Crystal, Symmetry, Method, Result
TiPt9Zn2, P4/mmm, r²SCAN, interband ε2 (0.5 eV) 34; interband ε2 (0.75 eV) 40; interband ε2 (1 eV) 45; interband ε2 (1.25 eV) 35; interband ε2 (1.5 eV) 35; interband ε2 (2 eV) 47
Rh6In5Ga, Cmmm, r²SCAN, interband ε2 (3 eV) 12; interband ε2 (5 eV) 8.6
Cu5ZnGa2, I4/mmm, r²SCAN, interband ε2 (0.5 eV) 64; interband ε2 (0.75 eV) 30; interband ε2 (1 eV) 15; interband ε2 (1.25 eV) 12; interband ε2 (1.5 eV) 11; interband ε2 (2 eV) 17
MgPd5Ag2, I4/mmm, r²SCAN, interband ε2 (3 eV) 10; interband ε2 (5 eV) 4.5
Mg3Ni4P4, Immm, r²SCAN, interband ε2 (0.5 eV) 26; interband ε2 (0.75 eV) 14; interband ε2 (1 eV) 16; interband ε2 (1.25 eV) 11; interband ε2 (1.5 eV) 13; interband ε2 (2 eV) 16
ZrNiBN, P4/nmm, r²SCAN, interband ε2 (3 eV) 9.3; interband ε2 (5 eV) 8.2
C14 Laves phase Li2Ca, -, r²SCAN, interband ε2 (0.5 eV) 33; interband ε2 (0.75 eV) 9.9; interband ε2 (1 eV) 4.8; interband ε2 (1.25 eV) 3.1; interband ε2 (1.5 eV) 2.2; interband ε2 (2 eV) 1.2
Nb2WS6, C2/m, r2SCAN+rVV10, interband ε2 (3 eV) 3.5; interband ε2 (5 eV) 10
La2Ir4ZnGa3, P-4m2, r²SCAN, interband ε2 (3 eV) 16; interband ε2 (5 eV) 7.0
Ca3Mg7Pd4, C2/m, r²SCAN, interband ε2 (0.5 eV) 116; interband ε2 (0.75 eV) 60; interband ε2 (1 eV) 42; interband ε2 (1.25 eV) 26; interband ε2 (1.5 eV) 16; interband ε2 (2 eV) 7.7
MgNiCuZn, F-43m, r²SCAN, interband ε2 (0.5 eV) 33; interband ε2 (0.75 eV) 11; interband ε2 (1 eV) 4.9; interband ε2 (1.25 eV) 6.6; interband ε2 (1.5 eV) 8.6; interband ε2 (2 eV) 8.4
Sr2Pd4Ga3Bi, P-4m2, r²SCAN, interband ε2 (3 eV) 5.9; interband ε2 (5 eV) 6.3
Rh12Ir3Pt, P4/mmm, r²SCAN, interband ε2 (3 eV) 16; interband ε2 (5 eV) 3.8
YScAuZn, F-43m, r²SCAN, interband ε2 (0.5 eV) 58; interband ε2 (0.75 eV) 24; interband ε2 (1 eV) 12; interband ε2 (1.25 eV) 14; interband ε2 (1.5 eV) 13; interband ε2 (2 eV) 8.9
SrZrPt2Ga2, P-3m1, r²SCAN, interband ε2 (3 eV) 15; interband ε2 (5 eV) 8.1
Sc5MgZn3, P6_3/mcm, r²SCAN, interband ε2 (0.5 eV) 68; interband ε2 (0.75 eV) 53; interband ε2 (1 eV) 42; interband ε2 (1.25 eV) 21; interband ε2 (1.5 eV) 15; interband ε2 (2 eV) 12
CdBiSb, P3m1, r2SCAN+rVV10, interband ε2 (0.5 eV) 109; interband ε2 (0.75 eV) 120; interband ε2 (1 eV) 85; interband ε2 (1.25 eV) 49; interband ε2 (1.5 eV) 36; interband ε2 (2 eV) 24
W4Al11, P-1, r²SCAN, interband ε2 (0.5 eV) 25; interband ε2 (0.75 eV) 17; interband ε2 (1 eV) 16; interband ε2 (1.25 eV) 16; interband ε2 (1.5 eV) 19; interband ε2 (2 eV) 19
CoAs, P6_3/mmc, r²SCAN, interband ε2 (3 eV) 7.7; interband ε2 (5 eV) 16
Sc8CSe3S4, R-3m, r²SCAN, interband ε2 (3 eV) 4.7; interband ε2 (5 eV) 9.0
MgAu6Zn8, R-3, r²SCAN, interband ε2 (3 eV) 10; interband ε2 (5 eV) 4.0
InGa4, I4/mmm, r²SCAN, interband ε2 (3 eV) 14; interband ε2 (5 eV) 2.3
MgHfB4, P6/mmm, r²SCAN, interband ε2 (0.5 eV) 9.3; interband ε2 (0.75 eV) 7.9; interband ε2 (1 eV) 8.4; interband ε2 (1.25 eV) 10; interband ε2 (1.5 eV) 12; interband ε2 (2 eV) 10
Zr2RhAu6, C2/m, r²SCAN, interband ε2 (3 eV) 18; interband ε2 (5 eV) 9.4
Y2Zn3Ge, Fmmm, r²SCAN, interband ε2 (3 eV) 12; interband ε2 (5 eV) 9.5
Y2C2F, C2/c, r²SCAN, interband ε2 (0.5 eV) 21; interband ε2 (0.75 eV) 15; interband ε2 (1 eV) 13; interband ε2 (1.25 eV) 11; interband ε2 (1.5 eV) 9.2; interband ε2 (2 eV) 5.9
Ni8Zn, I4/mmm, r²SCAN, interband ε2 (3 eV) 11; interband ε2 (5 eV) 5.8
Ba3Zn4Sn4, Immm, r²SCAN, interband ε2 (0.5 eV) 21; interband ε2 (0.75 eV) 15; interband ε2 (1 eV) 15; interband ε2 (1.25 eV) 18; interband ε2 (1.5 eV) 18; interband ε2 (2 eV) 22
CaZn2Al, Cmcm, r²SCAN, interband ε2 (3 eV) 14; interband ε2 (5 eV) 3.4
CaYCuGa, F-43m, r²SCAN, interband ε2 (0.5 eV) 38; interband ε2 (0.75 eV) 30; interband ε2 (1 eV) 23; interband ε2 (1.25 eV) 13; interband ε2 (1.5 eV) 8.1; interband ε2 (2 eV) 13
ScHfCS, P-3m1, r²SCAN, interband ε2 (3 eV) 9.4; interband ε2 (5 eV) 7.9
Y5MgPd6, Immm, r²SCAN, interband ε2 (0.5 eV) 83; interband ε2 (0.75 eV) 30; interband ε2 (1 eV) 22; interband ε2 (1.25 eV) 18; interband ε2 (1.5 eV) 12; interband ε2 (2 eV) 6.0